formula, symmetry, case, method, mean voltage with Li down to 1.5 V [V], capacity for Li down to 1.5 V [mAh/g], change of volume with Li down to 1.5 V [%]
cubic V2TiO7, Pa-3, "metal: Li, role: cathode", r2SCAN, 2.60, 410, -25